formula, symmetry, case, theory, remark, result
"polar orthorhombic (Pca21) ZrO2 with La on 3.12% of the cation sites, Y on 3.12% of the cation sites and compensating vacancies on 1.56% of the O sites", -, "stress-free, one quasi-random Zr30LaYO63 cell, single domain, axis 1 the long one and 3 along the polarization as counted from fluorite", LDA, not checked against measurements, piezoelectric constant e33 -1.85 C/m²; piezoelectric constant e31 -1.01 C/m²; piezoelectric constant e32 -1.83 C/m²; piezoelectric constant e15 -0.13 C/m²; piezoelectric constant e24 0.73 C/m²
Si-I, -, "Se–vacancy pair, charge +1, spin 1/2, about Cs symmetry, nucleus: Si with 4 Si at 2.35 to 2.36 Å, 5.92 Å from the atom with the most spin, mean of 2 alike", HSE06, the isotropic part lacks core polarization, isotropic ²⁹Si hyperfine coupling a -11.0 MHz; axial ²⁹Si hyperfine coupling b (A∥ = a + 2b) -2.00 MHz
α-quartz SiO2, P3221, "interstitial H, net spin 1 μB at charge 0 and 0 μB at charge -1", r2SCAN, one charge is never the lowest (negative U); such values missed their lab check, "relaxation energy (charge 0, from the geometry of charge -1) 2.42 eV; Huang Rhys factor (charge 0, from the geometry of charge -1) 66; effective phonon energy (charge 0, along the 0/-1 configuration coordinate) 33 meV; relaxation energy (charge -1, from the geometry of charge 0) 2.61 eV; Huang Rhys factor (charge -1, from the geometry of charge 0) 39; effective phonon energy (charge -1, along the 0/-1 configuration coordinate) 63 meV"
wurtzite Al₀.₇₅Sc₀.₂₅N alloyed with B at 12.5% of the cation sites, -, "stress-free, one quasi-random Al30Sc12B6N48 cell", r²SCAN+rVV10, -, mean Born effective charge of N (perpendicular to c) -2.71 e; mean Born effective charge of N (along c) -2.90 e
the gas-phase reaction Ti(NMe2)3(OtBu) → Ti(NMe2)2(OtBu) + NMe2, -, -, r²SCAN-D4//PBE0-D3(BJ), not checked against measurements, bond dissociation enthalpy at 298 K 318.4 kJ/mol
NiSi, Pnma, Pd on Si's site, r2SCAN, -, Bader charge of Pd -0.40 e; magnetic moment of Pd 0.0 μB; relaxation volume 3.4 Å³; shortest Pd-Ni distance 2.49 Å; shortest Pd-Si distance 2.50 Å
orthorhombic PdGe, -, "r2SCAN structure, axes b < a < c", LAK + Boltzmann transport with a constant mean free path, the same calculation in r2SCAN missed its lab check, apparent carrier density from the size of the mean Hall coefficient at 295 K 5.12 ×10²² cm⁻³; Hall mobility at 295 K per nm of mean free path 0.811 cm²/(V s)
[In(NCS)(H₂O)₅]²⁺(aq), -, "octahedral, singlet, ligand bound by 1 N; ligand, in any protonation state: thiocyanate", ωB97M-V/SMD//B3LYP-D4 with no outer waters, -, HOMO energy -9.155 eV; LUMO energy (may be a diffuse state) -0.059 eV; continuum solvation energy -1052.6 kJ/mol; dipole moment (about the center of mass) 23.83 D
reaction Ir(MeCp)(cod)* + O* → Ir(cyclo[C(CH2)CHCHCHCH])(cod)* + OH* on Ir(111), -, "cod: 1,5-cyclooctadiene", RPBE//rev-vdW-DF2, -, activation barrier from the separately adsorbed reactants 1.45 eV
reaction WO(CH₃)F₃* + H* → WOF₃* + CH₄* on the W(110) surface, -, -, rev-vdW-DF2, -, W-C distance in the transition state (breaking bond) 2.30 Å; C-H distance in the transition state (forming bond) 1.43 Å; magnitude of the transition state's imaginary frequency (rigid slab) 825 cm-1; net Bader charge on the adsorbate in the transition state -1.57 e; zero-point correction to the forward barrier 0.02 eV
Ti(CH₃)₂(ads) → Ti(CH₃)(ads) + CH₃(ads) on mixed-terminated (N/Ti) TiN(100), -, -, rev-vdW-DF2, -, Ti-C distance in the transition state (breaking bond) 2.88 Å; magnitude of the transition state's imaginary frequency (rigid slab) 123 cm-1; net Bader charge on the adsorbate in the transition state 0.14 e; zero-point correction to the forward barrier -0.05 eV
CHFBr⁺ formation from gas-phase CHF₂Br (e⁻ + CHF₂Br → CHFBr⁺ + F + 2e⁻), -, -, r²SCAN-D4//ωB97X-D3(BJ), -, thermochemical threshold energy at 0 K 13.30 eV
S substituting for Si at the coincidence interface of C54 TiSi2(001) with Si-terminated 3C-SiC(111), -, "one solute atom per 0.59 nm², matched at 3:7 surface cells, rotated by 10.7°, SiC strained by 1.6% and 1%, with a the shortest axis and c the longest", RPBE, "not checked against measurements; an idealized interface, with no sites tried inside the SiC", segregation energy from a substitutional site in bulk TiSi2 (negative if bound) (most stable site) -0.53 eV
"antipolar orthorhombic ZrO₂ (Pbca) with 12.5 cat.% La, 6.25 cat.% Ge and charge-compensating oxygen vacancies (3.12% of O sites)", -, "stress-free, one quasi-random Zr26La4Ge2O62 cell", r²SCAN+rVV10, not checked against measurements; the polar phase is strongly distorted; a more distorted form of the stress-free polar phase is lower; the antipolar phase is strongly distorted, energy relative to the polar Pca21 phase -5.8 meV per formula unit
SiBr₂Cl₂_ads → SiBrCl₂_ads + Br_ads on silicon-terminated Mo₅Si₃(110), -, -, rev-vdW-DF2, DFT didn't follow the whole path, Si-Br distance in the transition state (breaking bond) 2.68 Å; magnitude of the transition state's imaginary frequency (rigid slab) 48 cm-1; net Bader charge on the adsorbate in the transition state -0.37 e; zero-point correction to the forward barrier -0.03 eV
fluorosilicate glass (SiOF) with 7% F (modelled as Si36F8O68), -, "one Xe atom, at one cell's bottleneck, in a ring of 11 Si and 11 O atoms, centred 2.09 Å from the nearest atom of the undisturbed glass, closest contact Xe to O 2.99 Å", transition-state theory on r²SCAN+rVV10, not checked against measurements; the glass is a bond-switching model; uncertain by an order of magnitude or more; a real film may be far more permeable, "log10 of the permeability in mol/(m s Pa) (that cell's, dilute gas, 25 °C) -38.7; log10 of the permeability in mol/(m s Pa) (that cell's, dilute gas, 200 °C) -29.7; log10 of the permeability in mol/(m s Pa) (that cell's, dilute gas, 400 °C) -25.2; log10 of the permeability in mol/(m s Pa) (that cell's, dilute gas, 900 °C) -20.5"